A Fe-for-Ni substitution (FeNi) in breithauptite (NiSb) (with 6.25% iron) was studied in DFT (PBEsol), where its DOS within ~0.4 eV of EF equals 0.541 states/eV per atom, its spin polarization near the Fermi level equals -2.89 %, its net spin magnetic moment per cell equals 0.951 μ_B and its maximum local spin moment equals 0.766 μ_B.

Within DFT (PBE), a Si-for-As substitution (SiAs) in tetragonal Cu3AsSe4 [I-42m] (substitution level 1/4) is found to have a DOS within ~0.4 eV of EF of 0.427 states/eV per atom.